DFT-LDA gives indium and yttrium co-doped AlN, hexagonal BN-like polymorph with planarity enforced, 12.5% and 12.5% of cation sites respectively (fully relaxed, single Al36In6Y6N48 SQS) (remark: not checked against measurements) a ΔE relative to wurtzite of 217.6 meV per formula unit. r2SCAN+rVV10 gives a loss peak (mostly the N-H stretch of NH bonded to three Ti) in the infrared difference spectrum (after less before, reacting groups only, field normal to the surface, 20 cm-1 line width) of the step N-H* + MoO2Cl2 → N-MoO2Cl* + HCl on TiN(111), with a full layer of NH in the places of the next N (0.9 nm² cell) (remark: not checked against measurements; an idealized termination; the product may have lower forms) a loss of infrared intensity per cell, expressed as that of a single line of equal height of 1.6 km/mol. rev-vdW-DF2 predicts that atomic O on the Si-terminated hexagonal MoSi2(10-11) surface (7 O adatoms per cell (9.8 nm⁻²), the most weakly bound one in its preferred site while the rest remain adsorbed) (remark: the layer reconstructs the surface, and other reconstructions may be lower) has a largest atomic displacement in the host lattice caused by all the cell's oxygen atoms together of 1.52 Å and an O-induced host strain energy (supercell total for all O atoms) of 4.29 eV. r2SCAN+rVV10 predicts that the band of the Si-O stretch of OH bonded to Si (2 modes per cell) at the reacting site before the step Hf-O-H* + InMe3 → Hf-O-InMe2* + CH4 (earlier: HfCl4 binds at O-H and loses Cl as HCl, then H2O replaces the grafted group's Cl with OH, releasing HCl (three times)) on α-cristobalite SiO2(101) with 4.9 single silanols per nm² (1.6 nm² cell) (remark: such values missed their lab check in r2SCAN+rVV10) has a min. harmonic freq. in the band of 934 cm^-1 and a harmonic wave number of the uppermost mode in the band of 960 cm^-1. r2SCAN+rVV10//rev-vdW-DF2 gives the reaction WO2Cl2* + Si* → WO2Cl* + SiCl* on Si-terminated tetragonal WSi2(112) precovered with 12.9 O per nm² (1.24 nm² cell) (remark: the same calculation in rev-vdW-DF2 missed its lab check on clean surfaces' barriers; the surface itself rearranges; an adsorbed state may be short-lived; it may split as it lands; the layer rearranges into a higher form than its reference, and a lower one may exist; the barrier may be far too high, as the path may not begin at the reactant's lowest pose; may include a further rebuilding of the surface; only an estimate, as no saddle converged) an E_act vs. separately adsorbed reactants of 3.07 eV. ωB97M-V//ωB97X-D3(BJ) gives the gas-phase ion-pair formation e⁻ + IrCp(CO)(NCMe) → IrCp(NCMe)⁻ + CO⁺ + e⁻ (NCMe: acetonitrile) (remark: not checked against measurements) a minimum energy thermochemically required for the reaction at 0 K of 15.17 eV. r2SCAN-D4/SMD//B3LYP-D4 predicts that aqueous-phase scission of the silicon–germanium bond in Si(OH)2F-GeH3 (a molecular model for SiGe) by the OH⁻ ion (microsolvated by 3 extra waters, 1 mol/L etchant, associative route) (remark: this method missed its lab check) has a ΔGRC relative to isolated reactants (T = 25 °C) of -28.5 kJ mol⁻¹, a ΔG_TS1 relative to the sum of the isolated reactants (Si–O bond making, T = 25 °C) of 21.3 kJ mol⁻¹, a free energy of intermediate 1 (adduct) at 25 °C with respect to the separated reactants of -19.7 kJ mol⁻¹, a Gibbs energy of the Si–Ge cleavage transition state (TS2) at 25 °C measured from the reactants at infinite separation of -16.5 kJ mol⁻¹, a ΔG(IM2) relative to isolated reactants (bond cleaved, new group on central atom, T = 25 °C) of -51.6 kJ mol⁻¹ and a G_rel of the 3rd TS (H transfer, T = 25 °C, zero at separated reactants) of -44.7 kJ mol⁻¹. transition-state theory on r2SCAN+rVV10 gives the reaction O-AlEt2* + H2O → O-AlEt(OH)* + C2H6 (co-reactant's ligand exchange; following O-H* + AlEt3 → O-AlEt2* + C2H6; the grafted Al is bonded to two O of the surface) on hydroxylated monoclinic ZrO2(-111), with 4.5 bridging OH per nm² (1.33 nm² cell) (remark: this method missed its lab check on barriers; a higher saddle may lie on the way; a lower path may exist; the barrier may be largely the molecule's release from another site) a log10 of the number of barrier crossings per second per free site from the gas at 1 Torr and 400 °C of 0.2, a common logarithm of the rate coefficient in s⁻¹ for reaction from the adsorbed state at T = 100 °C of -8.9, a common logarithm of the rate coefficient in s⁻¹ for reaction from the adsorbed state at T = 200 °C of -4.3, a common logarithm of the rate coefficient in s⁻¹ for reaction from the adsorbed state at T = 300 °C of -1.4 and a common logarithm of the rate coefficient in s⁻¹ for reaction from the adsorbed state at T = 400 °C of 0.7. RPBE predicts that Zr_Au in Au (remark: the same calculation in PBEsol missed its lab check) has a trace of the relaxation volume tensor of 3.2 Å^3, a biaxial strain coefficient of the formation energy, (111) plane, tensile strain positive of -14 meV/% and a formation energy change per unit tensile strain under [100] uniaxial stress of -2 meV/%. ωB97M-V//ωB97X-D3(BJ) gives the gas-phase dissociation Ti(SiH3)(NMe2)3⁻ → Ti(NMe2)3⁻ + SiH3 (remark: not checked against measurements; a ground state's spin is unsure) an energy change on dissociation at 0 K of 3.30 eV. RPBE gives an isolated Fe adatom on Mg(0001) (remark: the same calculation in r2SCAN+rVV10 missed its lab check on barriers) a lowest hopping diffusion barrier of 0.028 eV. HSE06 on r2SCAN geometries gives an extra Ni atom in borophosphosilicate glass with three B and two P to 14 Si (charge +1, mean over cells) (remark: not checked against measurements; the glass is a bond-switching model) a migration barrier over 10 Å from the lowest-energy site of 1.80 eV.